Computed values

## Si [Fd3̄m], K interstitial at the perfect 60° dislocation, Burgers vector 1/2⟨110⟩, line along ⟨110⟩, glide plane (111), core structure: glide set, with a 5/7 ring and its core atoms paired along the line, one defect per 15.4 Å of line
r²SCAN results
distance from K to its nearest atom (at the core, charge +1): 3.03 Å
Löwdin charge of K (at the core, charge +1): 0.82 e
distance of its best site from the core's centre (charge +1): 0.3 Å
excess Voronoi volume of its best site in the clean core (charge +1): 4.3 %

## Si–N bond rupture upon H₃PO₄ attack on the silicon nitride model compound Si(OH)₃-NHSi(NH₂)₃ in aqueous media, 3 further explicit waters, etchant at 1 mol/L, associative path
PBE0-D3(BJ)/SMD//B3LYP-D4 results
remark: this method missed its lab check; ωB97M-V's Si-N barriers are far below those from measured etch rates
Gibbs energy barrier at 25 °C (largest rise from the reactants or any minimum reached first): 60.8 kJ/mol
log10 of the Eyring rate per bond in s⁻¹ (25 °C, 1 mol/L of etchant): 2.1

## a shorted capacitor of tetragonal (P4mm) BaTiO3 (001) between Cr(001) electrodes, 16 cation planes thick, ending in TiO2 below and BaO above, bcc Cr strained to fit the film, abrupt single-domain model, polarized away from the top interface, reached by spontaneous reversal from the opposite polarity, planes counted from the interface that the polarization points away from
r2SCAN+rVV10 results
remark: not checked against measurements
mean cation Bader charge in cation plane 13: 1.56 e
mean cation Bader charge in cation plane 14: 2.28 e
mean cation Bader charge in cation plane 15: 1.57 e
mean cation Bader charge in cation plane 16: 1.85 e

## silicon-rich hydrogenated amorphous silicon nitride (SiN:H) with 13% H (modelled as Si52N56H16), one H2 molecule, at one cell's bottleneck, in a ring of 7 Si and 5 N atoms, centred 1.3 Å from the nearest atom of the undisturbed glass, closest contact H to H 1.54 Å
r2SCAN on r2SCAN+rVV10 geometries results
remark: not checked against measurements; the glass is a bond-switching model
barrier to permeation (highest point of the easiest path through the glass, relative to the free gas): 2.68 eV
barrier to diffusion (highest point of the easiest path through the glass, relative to the lowest site): 2.71 eV

## ML WS₂ atop polar ML CuInP₂S₆, 2×2 on 1×1 cells, the polar layer strained to fit, the polar layer's dipole away from WS2, which lies on its side without the Cu
optB86b-vdW results
remark: not checked against measurements; this method probably binds layers somewhat too strongly
interlayer binding energy: 19.34 meV/Å²

## gaseous Mo(O)HCl, name: chlorohydridooxomolybdenum
binary-encounter-Bethe (BEB) theory on G0W0 levels//ωB97X-D3(BJ) results
remark: not checked against measurements
peak total electron-impact ionization cross section: 10.1 Å²
electron energy at the peak of the ionization cross section: 76 eV

## reaction Ir(MeCp)(chd)* → Ir(cyclo[C(CH2)CHCHCHCH])(chd)* + H* on Ir(211), chd: 1,3-cyclohexadiene
optB88-vdW//rev-vdW-DF2 results
remark: the same calculation in rev-vdW-DF2 missed its lab check; an adsorbate's ring lies on the surface, and has nearly left its metal
activation barrier from the adsorbed reactant: 1.57 eV

## SiO₂ on 4H-SiC(0001) and (000-1), Si atom (bonded to 3 C at 1.85 to 1.88 Å; 2.0 Å from the defect's centre; 3.2 Å into the 4H-SiC from the interface at the Si face (0001) of 4H-SiC) at a C vacancy (charge +2; 3.8 Å into the 4H-SiC from the interface at the Si face (0001) of 4H-SiC) in a stack
HSE results
remark: one small model of the interface
intrinsic-atomic-orbital (IAO) charge of Si (ground state): 0.91 e

## (0001) face of wurtzite-structure ZnO after hydroxylation, carrying 5.6 OH bridges per nm², surface O atom (bonded to H and Zn, and to Zn of the adsorbate; 0.6 Å above the adsorbate-free surface's top heavy atom) beside the adsorbed product of the step O-ZnEt* + N2O → O-Zn(OEt)* + N2 (earlier: ZnEt2 binds at O-H and loses Et as C2H6), coverage 0.92 per nm²
r2SCAN ΔSCF on r2SCAN+rVV10 geometries results
remark: its lab check passed, but had no case like this; the slab has an unscreened polarization field; the slab's own field lowers the top's lines by roughly 0.2 eV against the substrate's; the product may have lower forms
core-level O 1s binding energy (from the vacuum level of the adsorbate-free surface, calibrated to one measured line): 534.84 eV
core-level O 1s binding-energy shift (relative to the substrate's own line): 1.57 eV
initial-state part of the O 1s shift (relative to the substrate's own line): 0.34 eV

## initially bare amorphous Al2O3, after adsorbing 14.4 HCl per nm², 1.11 nm² cell
r2SCAN+rVV10 results
remark: a rebuilt layer, which a real surface needn't reach; from a provisional projection; one patch of a glass that a learned potential made
mean ICOHP of the intact back bonds to O before the modification (surface Al bonded to 1 Cl of the added atoms): -5.90 eV
mean ICOHP of the intact back bonds to O after the modification (surface Al bonded to 1 Cl of the added atoms): -5.46 eV

## isolated Pt adatom on H-terminated Ge(100)-(2×1) (one H per dimer atom)
rev-vdW-DF2 results
remark: the same calculation in r2SCAN+rVV10 missed its lab check on barriers; a lower site was missed; a lower route may have been missed; a lower site may have been missed; the adatom is metastable, as it's lower once it enters or rearranges the surface; it may sink or react before it hops; it has partly or wholly broken a bond of the surface
hopping diffusion barrier in the easiest direction: 0.415 eV

## Ru2Al3 [I4/mmm], La migration by the vacancy mechanism, on Al's site, paired with a vacancy of Al
optB86b-vdW on r2SCAN geometries results
remark: the same calculation in r2SCAN missed its lab check
activation energy of diffusion at a fixed vacancy concentration: 0.95 eV

## SiH₃F···AlH₂F product complex formed by gas-phase ligand exchange between SiH₂F₂ and AlH₃, singlet
ωB97X-D3(BJ) results
Si-F distance (bond that the reaction breaks): 2.76 Å
Si-F Mayer bond order (bond that the reaction breaks): 0.07
Al-H distance (bond that the reaction breaks): 3.52 Å
Al-H Mayer bond order (bond that the reaction breaks): 0.00
Si-H distance (bond that the reaction forms): 1.47 Å
Si-H Mayer bond order (bond that the reaction forms): 0.97

## Ti₂CN [I4₁/amd], Sn-for-C substitution (Sn_C), an ordered alloy
PBEsol on r2SCAN geometries results
remark: not checked against measurements
solution energy (against bulk Sn and diamond): 8.37 eV

## α-GaN, Ir-for-Ga substitution (Ir_Ga), charge -1, spin 3/2, about C3v symmetry, nucleus: Ga with 4 N at 1.91 to 1.95 Å, 3.25 Å from the atom with the most spin, mean of 3 alike
r2SCAN on HSE06 geometries results
remark: the isotropic part lacks core polarization; in a test radical the isotropic part was over 25% off the all-electron value
isotropic ⁶⁹Ga hyperfine coupling a: 5.09 MHz
axial ⁶⁹Ga hyperfine coupling b (A∥ = a + 2b): -0.69 MHz

## clean Cu(100) surface, Cl atom (bonded to Mo) of intact adsorbed MoO2Cl2, coverage 0.99 per nm²
RPBE ΔSCF on r2SCAN+rVV10 geometries results
remark: not checked against measurements; at best metastable, as a reacted form is lower; a charge-transfer final state, so the main line may lie higher
core-level Cl 2p3/2 binding-energy shift (relative to Cl bonded to Mo in gaseous MoO2Cl2, after adding the adsorbate-free surface's work function): -3.56 eV

## amorphous oxide of In and Zn in the atomic ratio 1:1, O atom (neighbours Zn at 1.95 Å (which has 4 O), Zn at 1.96 Å (4 O), In at 2.10 Å (3 O), In at 2.51 Å (5 O); 2.86 Å from the defect) at an O vacancy (charge 0; the missing O was bonded to 1 In and 2 Zn; nearest metals In at 1.2 Å, Zn at 1.8 Å, Zn at 1.8 Å, In at 3.4 Å and Zn at 3.5 Å)
LAK ΔSCF on r2SCAN geometries results
remark: not checked against measurements; a learned potential made the glass
core-level O 1s binding-energy shift (relative to its element's mean in the defect-free film): 0.03 eV

## interstitial Si near the interface of Si4O5N2 on Si(001), 4.4 Å into the amorphous Si4O5N2 from interface 1, bonded to 1 N + 1 O at charge +2, bonded to 1 H + 1 N + 1 O + 1 Si at charge 0
HSE results
remark: one site in one model; one charge is only metastable; the defect moves or rebonds away from this site; this method missed its lab check
transition level above valence band of amorphous Si4O5N2 (+1/0): 0.63 eV
transition level below conduction band of amorphous Si4O5N2 (+1/0): 5.38 eV

## isolated Au adatom on the bare GaAs(110) surface
transition-state theory on rev-vdW-DF2 with r2SCAN+rVV10's prefactor results
remark: the same calculation in r2SCAN+rVV10 missed its lab check on barriers; only a scale, as the barrier is under 3 kT
rate per path of hopping in the easiest direction (25 °C): 6.5e+10 s⁻¹
rate per path of hopping in the easiest direction (100 °C): 1.2e+11 s⁻¹
rate per path of hopping in the easiest direction (250 °C): 2.3e+11 s⁻¹
rate per path of hopping in the easiest direction (400 °C): 3.4e+11 s⁻¹

## bare diamond(100), with symmetric dimers (2×1), O atom (in OH; bonded to H, and to C of the surface) of reacted H2O (split into OH (on C) and H (on C)), coverage 0.99 per nm²
PBEsol ΔSCF on r2SCAN+rVV10 geometries results
remark: not checked against measurements; other products may be lower
core-level O 1s binding-energy shift (relative to O bonded to 2 H in gaseous H2O): -1.78 eV

## o-HfO₂ [Pca2₁], Ta-H pair (Ta_Hf–Hᵢ), charge -3, spin 1/2, about C1 symmetry, nucleus: O with 3 Hf at 2.04 to 2.61 Å and 1 Ta at 2.11 Å, 2.11 Å from the atom with the most spin
r2SCAN on HSE06 geometries results
remark: the electron may be partly the host's own; in a test radical the isotropic part was over 25% off the all-electron value
isotropic ¹⁷O hyperfine coupling a: -3.59 MHz
axial ¹⁷O hyperfine coupling b (A∥ = a + 2b): -4.66 MHz

## Ge vacancy near the SiO₂/strained Si₀.₅Ge₀.₅(001) interface (in-plane lattice parameter of Si), 9.0 Å into the Si0.5Ge0.5 from interface 2, at a site bonded to 2 Ge + 2 Si
HSE results
remark: one site in one model; a nearby site is lower; a lower state of another sort isn't counted; not converged with the cell's size; this method missed its lab check
transition level above valence band of amorphous SiO2 (-1/-2): 5.11 eV
transition level below conduction band of amorphous SiO2 (-1/-2): 2.36 eV

## transition state for the gas-phase abstraction reaction SiH(CH₃)₃ + NH₂ → SiH(CH₂)(CH₃)₂ + NH₃, doublet path
ωB97X-D3(BJ) results
magnitude of the imaginary frequency: 1792 cm-1
total Hirshfeld charge on the first reactant's atoms: 0.05 e
net spin population on the first reactant's atoms: 0.47

## germanium (space group Fd-3m) with a substitutional titanium concentration of 1.4×10²¹ atoms/cm³ (3.12 at.%), periodic array of neutral dopants, at the undoped r2SCAN lattice, no spin-orbit coupling, conduction band edge taken at L
r²SCAN results
remark: the same calculation in HSE06 missed its lab check; other states lie between the host-like edges; the band edge that is followed isn't the host's outermost in this method
calculated change in the band gap on doping (between the host-like band edges): 0.412 eV